Computed values

crystal  case  method  remark  result
vacuum-separated ZrO2 (011) slab containing 8 cation planes and constructed from the antipolar orthorhombic structure (space group Pbca)  6 adsorbed H2O per face per 74 Å² surface unit cell, indices based on a 10.1 × 5.3 × 5.1 Å unit cell  r²SCAN on r²SCAN+rVV10 geometries  not checked against measurements  energy with respect to the bulk monoclinic (P21/c) phase and isolated H2O at 0 K -6.2 meV per cation; energy of the parent bulk crystal relative to the bulk monoclinic (P21/c) phase 39.8 meV per cation
a free-standing (100) film of 6 cation layers cut from monoclinic (P21/c) Hf0.5Zr0.5O2  Hf and Zr in alternate planes, with 3 H2O taken up on each face per 27 Å² cell  r²SCAN+rVV10  not checked against measurements  energy with respect to the bulk monoclinic (P21/c) phase and isolated H2O at 0 K -133.7 meV per cation
slab model of the orthorhombic Pca21 HfO2 (010) surface (free-standing, 6 cation layers)  bulk P along [001], H2O surface density of 4 per 26 Å² on each of the two faces  r²SCAN on r²SCAN+rVV10 geometries  not checked against measurements  energy with respect to the bulk monoclinic (P21/c) phase and isolated H2O at 0 K -197.6 meV per cation; energy of the parent bulk crystal relative to the bulk monoclinic (P21/c) phase 61.7 meV per cation